With BEEF-vdW, we obtain for In9GaPb2 in P4/mmm (+0.5% biaxial strain in the (010) plane) a calculated bandgap of 0.00 eV.

Calculations on W3AlN4 in Fmm2 with SevenNet-l3i5 (machine-learned potential) yield a V/N of 10.1 A^3/atom.

Calculations on trigonal SrCa3Cu4 in P3m1, trigonal with HSEsol yield a density of states N(E) averaged over approximately EF ± 0.2 eV of 0.435 states/eV per atom.

With DFT (PBEsol), we obtain for tetragonal Ni3Al2 in P4/mbm, tetragonal (at p = 6 GPa) a calculated bandgap of 0.00 eV.

With r2SCAN meta-GGA, we obtain for trigonal Al2B6N5P3 in P3m1, trigonal (+2% axial strain along [1-100] at fixed cross-section) a 50th-percentile optical transition energy of 7.600 eV, an E_strain of 4.001 meV per atom and an axial stress under uniaxial loading (tensile positive) of 6.214 GPa.

With r2SCAN meta-GGA, we obtain for orthorhombic YbNiIn2 in Cmcm, orthorhombic (ε_[010] = -1%, uniaxial) a density of states N(E) averaged over approximately EF ± 0.2 eV of 2.311 states/eV per atom, an E_strain of 0.380 meV per atom and an axial stress under uniaxial loading (tensile positive) of -0.753 GPa.

Calculations on tetragonal TaMnPd6 in P4/mmm, tetragonal with OFR2 yield a formation energy from the elements of -0.43 eV atom⁻¹.

Calculations on trigonal Tc3Si2Te6 in P-31c, trigonal (in the Mn3Si2Te6 lattice) with r2SCAN meta-GGA (remark: doubtful: a missing or small moment may come from starting with too little spin, or none) yield a density of states N(E) averaged over approximately EF ± 0.4 eV of 0.705 states/eV per atom.